DFT results

| formula | system | functional | remark | quadrupole coupling C_Q of ⁷¹Ga [MHz] | field-gradient asymmetry η |
|---|---|---|---|---|---|
| amorphous InGaZnO$_4$ generated with a cooling rate of 270 K/ps | Ga atom (bonded to 4 O at 1.81 to 1.91 Å) (the lower in coupling of 2 such), quenched structure 6, no defects | r2SCAN meta-GGA | such values missed their lab check; a learned potential made the glass | 12.6 | 0.52 |